{"compound": "CrPt₂Au", "space_group": "P4/mmm", "method": "DFT-r2SCAN", "near-Fermi-level density of states (DOS, window half-width ≈ 0.4 eV) [states/eV per atom]": 0.769, "spin polarization ratio near the Fermi energy [%]": 56.96, "largest local spin magnetic moment μ_spin [μB]": 3.428}
{"compound": "K₄Au₇Ge₂", "space_group": "R-3m", "system": "Ga-for-Ge substitution (GaGe), sublattice concentration 1/4", "method": "N12", "near-Fermi-level density of states (DOS, window half-width ≈ 0.4 eV) [states/eV per atom]": 0.248}